{"formula": "TiTaC", "sg": "P3m1", "xc": "PET-OMat-S (machine-learned potential)", "G_Hill [GPa]": 83.26, "Young's modulus (Voigt–Reuss–Hill average) [GPa]": 216.8, "elastic modulus C11 [GPa]": 375.0, "elastic modulus C12 [GPa]": 90.43, "elastic modulus C13 [GPa]": 87.05, "elastic modulus C33 [GPa]": 363.0}